Relaxed structures from a DFT study of interstitial H in amorphous InGaZnO4

They can include metastable forms and reference structures, such as a clean host or a free molecule. Learned potentials proposed many of the starting structures, and made any amorphous part.

A periodic cell (Ga24HIn24O96Zn24, charge +1), relaxed in r2SCAN:
169
Lattice="12.9591 0 0 0 12.9591 0 0 0 12.9591" pbc="T T T"
O 7.518 0.399 0.115
Zn 1.14 10.163 0.235
O 10.397 0.62 0.25
O 3.334 5.76 0.284
In 5.37 6.173 0.383
Zn 11.255 9.786 0.535
In 10.232 2.655 0.607
Zn 8.752 8.287 0.794
In 12.007 6.904 0.967
O 0.442 0.94 1.124
O 2.764 9.689 1.143
Zn 11.833 12.73 1.122
O 7.648 6.78 1.189
O 9.623 4.521 1.263
O 12.609 10.958 1.305
O 6.64 2.554 1.513
In 2.516 4.309 1.579
O 10.461 8.322 1.563
In 4.336 11.031 1.603
O 3.476 12.916 1.618
O 6.059 9.588 1.666
O 8.934 11.39 1.675
Ga 7.07 0.816 1.87
O 3.985 2.931 2.03
Zn 1.628 12.651 2.107
O 0.803 7.038 2.244
O 5.593 5.359 2.26
Ga 7.335 10.799 2.314
O 0.619 3.964 2.415
O 6.157 12.265 2.445
O 10.935 2.512 2.629
In 2.276 8.369 2.645
Ga 5.615 3.557 2.671
Ga 3.654 1.342 2.832
O 11.48 6 2.955
Ga 7.636 6.282 2.988
O 4.141 7.683 3.045
O 8.478 0.944 3.056
In 12.885 2.048 3.075
Ga 12.552 10.918 3.239
Zn 9.834 12.476 3.173
O 11.715 12.584 3.166
In 10.164 4.34 3.318
Ga 0.378 5.578 3.28
O 1.41 11.19 3.33
O 1.914 1.266 3.497
O 2.823 5.227 3.546
Zn 10.619 7.851 3.637
O 8.11 4.6 3.655
Ga 4.567 6.002 3.84
O 4.208 10.697 3.817
In 5.508 8.997 3.904
O 7.39 9.981 3.926
O 11.883 9.397 3.976
O 5.037 1.311 4.077
O 6.32 6.954 4.14
O 8.805 7.306 4.135
Zn 5.138 12.336 4.406
O 5.353 4.108 4.466
O 1.987 8.893 4.686
Ga 2.449 10.812 4.888
In 8.074 1.053 5.02
O 0.516 5.475 5.101
O 9.43 12.08 5.137
O 12.924 1.731 5.163
Zn 7.16 4.469 5.307
Ga 1.739 1.149 5.442
O 10.835 4.077 5.382
O 3.037 12.592 5.386
Zn 8.168 10.643 5.497
In 2.409 4.742 5.613
O 11.298 7.247 5.609
Ga 7.491 7.636 5.56
O 4.028 6.252 5.733
O 6.737 12.416 5.665
In 12.895 8.925 5.783
In 4.856 2.532 5.903
O 2.749 2.688 5.895
Ga 11.828 5.5 5.948
O 7.06 2.594 6.019
O 5.992 8.767 6.031
O 0.707 10.907 5.97
Zn 11.449 2.348 6.206
In 3.049 8.072 6.361
O 9.58 1.484 6.534
O 8.665 8.94 6.471
O 7.109 6.001 6.573
O 3.518 10.161 6.675
Ga 9.935 12.585 6.843
Ga 10.246 8.026 6.925
O 1.162 7.922 7.167
O 1.386 0.365 7.291
O 11.396 9.414 7.276
O 4.752 0.933 7.405
Ga 5.346 5.979 7.361
Ga 0.139 11.883 7.364
In 3.328 12.161 7.446
Ga 6.399 12.864 7.396
O 4.836 4.152 7.51
O 11.534 12.782 7.637
Zn 8.155 2.448 7.671
O 2.082 5.065 7.717
O 12.176 5.488 7.739
O 8.69 11.737 7.934
O 4.299 7.436 8.015
In 5.323 9.391 7.97
O 12.438 2.481 8.131
O 9.632 6.856 8.18
O 5.485 11.497 8.238
Zn 8.094 5.713 8.441
Zn 8.567 9.797 8.351
O 7.147 1.017 8.622
Zn 1.354 1.782 8.629
Ga 3.364 4.191 8.667
In 0.842 6.55 8.654
O 8.352 3.848 8.884
Ga 12.171 4.098 8.895
Zn 11.876 9.545 9.144
O 0.104 11.079 9.084
Zn 11.62 1.011 9.25
O 6.247 6.058 9.155
O 7.018 9.084 9.176
H 5.473 11.867 9.236
O 2.998 2.494 9.265
O 2.74 12.286 9.432
In 4.909 1.527 9.513
Zn 8.542 0.015 9.573
O 9.864 1.433 9.794
O 12.3 7.709 9.817
O 9.928 9.3 9.814
O 4.135 9.449 9.812
O 10.799 4.425 10.108
In 4.035 7.397 10.148
Ga 9.385 3.171 10.24
O 0.449 4.658 10.177
O 3.872 5.155 10.204
In 10.332 7.033 10.161
Ga 1.088 12.076 10.257
O 0.349 0.851 10.417
Zn 5.911 4.614 10.412
O 1.995 7.068 10.428
Zn 7.029 7.613 10.396
O 5.231 12.632 10.405
O 5.868 2.733 10.803
O 8.472 6.436 10.805
In 3.748 11.117 10.925
O 8.223 11.816 11.098
Ga 9.062 10.135 11.19
Zn 0.488 7.669 11.444
Ga 12.032 4.824 11.643
In 2.194 5.112 11.558
O 5.449 7.614 11.774
O 1.777 11.29 11.752
Zn 6.404 12.363 11.865
O 8.785 3.217 11.974
O 10.775 6.201 12.198
O 7.955 9.095 12.226
In 0.636 1.962 12.274
O 11.89 3.125 12.343
O 6.561 4.846 12.299
O 10.313 10.909 12.299
Zn 6.806 2.836 12.496
O 0.371 5.867 12.536
O 5.108 10.989 12.529
O 2.095 3.311 12.612
In 8.629 5.39 12.637
Zn 6.028 9.268 12.656
O 12.799 8.693 12.85
Ga 9.127 12.301 12.908

A periodic cell (Ga24HIn24O96Zn24, charge +1), relaxed in HSE06:
169
Lattice="12.9591 0 0 0 12.9591 0 0 0 12.9591" pbc="T T T"
O 7.501 0.407 0.121
Zn 1.151 10.154 0.227
O 10.381 0.622 0.272
O 3.339 5.742 0.263
In 5.367 6.146 0.356
Zn 11.279 9.791 0.518
In 10.253 2.654 0.593
Zn 8.765 8.275 0.788
In 12.027 6.916 0.955
O 0.435 0.951 1.13
Zn 11.828 12.738 1.142
O 7.672 6.766 1.193
O 2.748 9.694 1.185
O 9.621 4.496 1.251
O 12.625 10.96 1.302
O 6.625 2.558 1.516
O 10.485 8.321 1.543
In 2.53 4.316 1.568
In 4.321 11.029 1.606
O 3.464 12.906 1.632
O 6.032 9.606 1.675
O 8.894 11.402 1.678
Ga 7.071 0.828 1.875
O 3.972 2.926 2.019
Zn 1.617 12.659 2.125
O 5.562 5.369 2.24
O 0.807 7.052 2.25
Ga 7.3 10.815 2.316
O 0.646 3.978 2.405
O 6.141 12.287 2.443
O 10.97 2.529 2.608
Ga 5.592 3.571 2.65
In 2.277 8.37 2.672
Ga 3.649 1.342 2.828
O 11.49 5.994 2.931
Ga 7.663 6.312 2.994
O 8.46 0.951 3.081
In 12.909 2.084 3.073
O 4.132 7.702 3.087
Ga 12.54 10.906 3.23
Zn 9.802 12.464 3.183
O 11.678 12.546 3.16
In 10.182 4.335 3.297
Ga 0.384 5.585 3.268
O 1.384 11.212 3.357
O 1.915 1.278 3.498
O 2.837 5.226 3.541
Zn 10.636 7.848 3.631
O 8.153 4.645 3.662
Ga 4.571 6.013 3.836
O 4.202 10.705 3.824
In 5.498 9.009 3.924
O 7.354 10.012 3.931
O 11.898 9.391 3.994
O 5.007 1.313 4.087
O 6.325 6.958 4.126
O 8.801 7.359 4.128
O 5.36 4.106 4.448
Zn 5.151 12.339 4.396
O 1.993 8.907 4.699
Ga 2.439 10.82 4.886
In 8.065 1.044 5.037
O 12.932 1.732 5.147
O 0.526 5.462 5.083
O 9.42 12.066 5.152
Zn 7.161 4.462 5.282
Ga 1.744 1.16 5.442
O 10.859 4.073 5.358
O 3.018 12.588 5.402
Zn 8.206 10.601 5.488
In 2.419 4.755 5.606
O 11.3 7.23 5.611
Ga 7.486 7.635 5.557
O 4.023 6.266 5.732
O 6.726 12.445 5.678
In 12.898 8.933 5.8
In 4.853 2.538 5.894
O 2.755 2.705 5.878
Ga 11.845 5.49 5.937
O 7.05 2.592 6.014
O 5.998 8.762 6.033
O 0.728 10.891 6.018
Zn 11.453 2.341 6.194
In 3.053 8.079 6.369
O 9.572 1.472 6.524
O 8.673 8.918 6.483
O 7.109 6 6.557
O 3.538 10.151 6.7
Ga 9.932 12.58 6.848
Ga 10.253 8 6.928
O 1.168 7.904 7.152
O 1.387 0.375 7.295
O 11.399 9.385 7.282
O 4.729 0.943 7.421
Ga 5.354 5.981 7.36
Ga 0.143 11.898 7.375
In 3.314 12.152 7.443
Ga 6.361 12.887 7.394
O 4.828 4.164 7.495
O 11.541 12.8 7.611
Zn 8.142 2.432 7.671
O 2.083 5.069 7.707
O 12.188 5.477 7.728
O 4.311 7.434 8.019
In 5.323 9.389 7.971
O 8.736 11.715 7.959
O 12.44 2.485 8.145
O 9.637 6.856 8.203
O 5.485 11.497 8.235
Zn 8.108 5.69 8.408
Zn 8.572 9.782 8.364
O 7.149 1.001 8.616
Zn 1.354 1.783 8.641
In 0.839 6.548 8.641
Ga 3.365 4.199 8.655
O 8.391 3.837 8.867
Ga 12.175 4.103 8.898
O 6.274 6.038 9.142
Zn 11.863 9.548 9.148
O 0.074 11.104 9.098
Zn 11.624 1.008 9.246
O 7.009 9.073 9.167
H 5.467 11.852 9.211
O 3.002 2.507 9.261
O 2.731 12.262 9.418
In 4.88 1.518 9.531
Zn 8.547 0 9.569
O 9.87 1.421 9.803
O 12.29 7.701 9.806
O 9.921 9.299 9.846
O 4.141 9.445 9.815
O 10.812 4.408 10.114
In 4.019 7.406 10.144
Ga 9.4 3.16 10.235
O 0.451 4.669 10.174
O 3.868 5.165 10.192
In 10.326 7.045 10.178
Ga 1.09 12.073 10.263
O 0.363 0.848 10.44
Zn 5.902 4.608 10.409
O 1.993 7.061 10.407
Zn 7.02 7.591 10.38
O 5.206 12.638 10.415
O 5.858 2.725 10.792
O 8.486 6.469 10.856
In 3.75 11.112 10.913
O 8.215 11.821 11.115
Ga 9.052 10.143 11.213
Zn 0.475 7.646 11.425
In 2.195 5.108 11.547
Ga 12.04 4.823 11.641
O 1.791 11.271 11.737
O 5.434 7.601 11.771
Zn 6.387 12.356 11.872
O 8.795 3.216 11.964
O 10.797 6.197 12.195
In 0.642 1.964 12.286
O 11.906 3.126 12.343
O 6.57 4.839 12.292
O 7.948 9.119 12.254
O 10.298 10.917 12.318
Zn 6.816 2.824 12.484
O 0.382 5.865 12.532
O 5.085 10.98 12.529
O 2.09 3.315 12.6
In 8.633 5.375 12.642
Zn 6.019 9.262 12.663
O 12.812 8.69 12.831
Ga 9.111 12.31 12.919
